{"formula": "ordered Mg0.25Zn0.75HfN2", "sg": "C2", "xc": "DFT-PBEsol", "cell volume per atom [A^3/atom]": 13}
{"formula": "intermetallic RuCo4Cu4", "sg": "I4/mmm", "xc": "SevenNet-l3i5 (machine-learned potential)", "c44 [GPa]": 119.1, "Voigt-Reuss-Hill Poisson ratio ν_VRH": 0.360, "longitudinal wave velocity of the polycrystalline aggregate [km/s]": 5.843, "transverse elastic wave velocity in the polycrystal [km/s]": 2.735, "Debye temperature ΘD from the average sound velocity [K]": 405.4}
{"formula": "hcp copper", "xc": "optB88-vdW", "longitudinal wave velocity of the polycrystalline aggregate [km/s]": 4.943, "transverse elastic wave velocity in the polycrystal [km/s]": 2.364, "Debye temperature ΘD from the average sound velocity [K]": 347.5, "observed": "Cu (3-layer polytype, Fm-3m): Debye temperature = 315 K (calorimetric, Debye curve matched to heat capacity at half of 3R); Cu (Fm-3m): longitudinal speed of sound = 4700 m/s (mean value), transverse speed of sound = 2.33 km/s (annealed)"}
{"formula": "intermetallic Hf5Ir", "sg": "C2/m", "xc": "DFT (r2SCAN)", "compression modulus [GPa]": 119}